Q: What does DFT-LDA give for Mg4 O8 Sn1 Ti1 (P-1) (-1.5% biaxial strain in the (001) plane)?
A: The calculated band gap is 2.5 eV.

Task: estimate the hybrid DFT (HSE06) result for Bi2 Cs1 In4 Li1 (P3m1).
Answer: calculated band gap 0.0 eV

Q: What does HSE06+D3 give for C5H10N2O7P2 (P-1) (at 2 GPa)?
A: The calculated band gap is 6.3 eV.

Q: What does hybrid DFT (HSE06) give for Al2 Ga2 N1 P3 (Cm) (-1% biaxial strain in the (100) plane)?
A: The calculated band gap is 0.9 eV.

Task: estimate the WC result for Al8 Au1 (I4/mmm) (+1.5% biaxial strain in the (100) plane, other dimensions held).
Answer: calculated band gap 0.0 eV

Q: What does DFT-LDA give for Mn5SeTe4 (I-4m2) (remark: not the ground state; doubtful: the gap is so narrow that the bands may be crossed or inverted)?
A: The calculated band gap is 0.1 eV.

Q: What does DFT (PBEsol) give for Cs2 Se5 (C2/m)?
A: The calculated band gap is 0.8 eV.

Q: What does revM06 give for Cd3 Mg1 S6 Zn2 (P3m1)?
A: The calculated band gap is 3.9 eV.

Q: What does evGW@r2SCAN give for Al3PO7 (R3m)?
A: The calculated band gap is 9.3 eV.

Task: estimate the hybrid DFT (HSE06) result for C2 Hf1 Si1 Ta3 (Cmcm).
Answer: calculated band gap 0.0 eV

Q: What does DFT (PBEsol) give for HfMoSi3C5 (P3m1)?
A: The calculated band gap is 0.0 eV.

Task: estimate the hybrid DFT (HSE06) result for Fe8Co4PbGe3 (P-43m).
Answer: calculated band gap 0.0 eV